Calculated properties

## bcc Li, neutral interstitial carbon (Cᵢ), 54-atom cell
PBEsol results
near-Fermi-level density of states (DOS, window half-width ≈ 0.4 eV): 0.468 states/eV per atom

## PdSe2 (Pa-3), As substituting for Se, 1 in 16
PW91 results
near-Fermi-level density of states (DOS, window half-width ≈ 0.4 eV): 0.542 states/eV per atom

## MoP (P3m1), neutral missing molybdenum atom (v_Mo), 36-atom cell
PBEsol results
near-Fermi-level density of states (DOS, window half-width ≈ 0.4 eV): 0.400 states/eV per atom

## Th3ScAs4 (Pm-3m)
r²SCAN results
near-Fermi-level density of states (DOS, window half-width ≈ 0.4 eV): 0.565 states/eV per atom
highest zone-center phonon frequency of the computed cell: 202.7 1/cm

## NbW2CrP2 (P4mm)
LDA results
near-Fermi-level density of states (DOS, window half-width ≈ 0.4 eV): 0.571 states/eV per atom

## FeCoNi (I4mm)
PBEsol results
near-Fermi-level density of states (DOS, window half-width ≈ 0.4 eV): 1.105 states/eV per atom
spin polarization ratio near the Fermi energy: -50.74 %
maximum site-projected spin moment: 2.496 μ_B

## TaMoS₄ (P6̄m2)
optB88-vdW results
remark: doubtful
near-Fermi-level density of states (DOS, window half-width ≈ 0.4 eV): 0.332 states/eV per atom

## Li₂CdPb (Fm3̄m), substitutional indium on the cadmium site (In_Cd), 1 in 8
PBEsol results
remark: doubtful
near-Fermi-level density of states (DOS, window half-width ≈ 0.4 eV): 0.273 states/eV per atom

## NbMoAl₁₀ (R3̄), substitutional tantalum on the molybdenum site (Ta_Mo), 1 in 4
r2SCAN+rVV10 results
near-Fermi-level density of states (DOS, window half-width ≈ 0.4 eV): 0.218 states/eV per atom

## PtNiTe2 (R3m), neutral Ni vacancy, 28-atom cell
PBE+D3(BJ) results
near-Fermi-level density of states (DOS, window half-width ≈ 0.4 eV): 0.508 states/eV per atom

## Ir₇Pt (Cmmm), neutral missing platinum atom (v_Pt), 32-atom cell
PBEsol results
near-Fermi-level density of states (DOS, window half-width ≈ 0.4 eV): 1.013 states/eV per atom

## Ta₃Nb₄VC₆N₂ (Cm)
RPBE results
near-Fermi-level density of states (DOS, window half-width ≈ 0.4 eV): 0.654 states/eV per atom

## InBNSb (P3m1), Sn substituting for Sb, under -1.2% of biaxial strain in the (0001) plane (on the ordered crystal's own axes), 1 in 9
PBEsol results
near-Fermi-level density of states (DOS, window half-width ≈ 0.4 eV): 0.154 states/eV per atom

## PtPdGeSi (Pmn2₁), substitutional bismuth on the silicon site (Bi_Si), 25% Bi
PBE results
near-Fermi-level density of states (DOS, window half-width ≈ 0.4 eV): 0.332 states/eV per atom

## TiMoS₄ (P6̄m2), neutral missing sulfur atom (v_S) (next to 3 Mo), 24-atom cell
optB88-vdW results
near-Fermi-level density of states (DOS, window half-width ≈ 0.4 eV): 0.322 states/eV per atom

## Ga₅N₂P₂As (R3m), neutral missing phosphorus atom (v_P) (site 2 of 2), 40-atom cell
r²SCAN results
near-Fermi-level density of states (DOS, window half-width ≈ 0.4 eV): 0.108 states/eV per atom